Simulation summary

ωB97M-V//r²SCAN+rVV10 with a CCSD(T) cluster correction predicts that the etch step (*Si)SiH3 + HCl(g) → *SiH + SiH3Cl(g) (HCl breaking the last Si-Si back bond) on Si(111) with a full layer of H, one on each top Si atom (1.15 nm² surface cell) (remark: not checked against measurements) has an adsorption energy before reaction (negative if bound) of -0.14 eV, a reaction energy (from the separated reactants to the separated products) of -0.57 eV, a reaction energy (from the separated reactants to the adsorbed products, before desorption) of -0.77 eV and a desorption energy of the gaseous product of 0.21 eV.
HSE06-D3(BJ)//r²SCAN+rVV10 with a CCSD(T) cluster correction predicts that the reaction O-H* + GaMe3 → O-GaMe2* + CH4 (first ligand exchange) on OH-functionalized amorphous SiO<sub>2</sub> (4.1 groups/nm²) (1.45 nm² supercell) (remark: not checked against measurements; one patch of a glass that a learned potential made) has an adsorption energy before reaction (negative if bound) of -0.79 eV, a reaction energy (from the separated reactants to the separated products) of -1.70 eV, a reaction energy (from the separated reactants to the adsorbed products, before desorption) of -1.79 eV and a desorption energy of the gaseous product of 0.09 eV.